At the DFT (r2SCAN) level, tetragonal Al₂V in I4₁/amd shows an interband ε2 at 3 eV of 14 and an interband ε2 at 5 eV of 15.
At the r²SCAN+rVV10 level, monoclinic Cl₈Cs₂Hg₂Pd in C2/m shows a me* of 2.90 mₑ.
According to DFT (r2SCAN), monoclinic Mn₂Na₃NpS₆ in C2/m has a mean atomic volume of 20.4 Å³/atom.
According to DFT (r2SCAN), GdIrSi3 in I4mm has a bulk modulus B0 of 137 GPa.
At the DFT (r2SCAN) level, hexagonal Au₂BaCa in P6₃/mmc shows a Ca quadrupolar coupling magnitude of 4.21 MHz and a highest Ca NQR frequency of 0.901 MHz.
At the DFT (r2SCAN) level, tetragonal BaO₇Os₂Rb₂ in I4/mmm shows a me* of 0.89 mₑ.
At the r²SCAN+rVV10 shifted to the HSE06 gap level, monoclinic BrCl₆Os in C2/c shows a calculated optical absorption onset relative to Eg of 0.04 eV, a direct-transition absorption onset at α = 10 × 10⁴ cm⁻¹ of 2.14 eV, a coefficient of direct absorption for 589 nm light of 4.9 per μm and an ideal solar cell efficiency for a 0.5 μm thick absorber with direct absorption only of 24.2 %.
According to DFT (r2SCAN), tetragonal LaMg₄Ni₂ in P4₂/mnm has a Mg quadrupolar coupling magnitude of 6.71 MHz, a highest Mg NQR frequency of 1.93 MHz, a Vzz(Ni) of -3.75 ×10²¹ V/m², a ηQ(Ni) of 0.59, a Ni quadrupolar coupling magnitude of 14.7 MHz and a highest Ni NQR frequency of 7.76 MHz.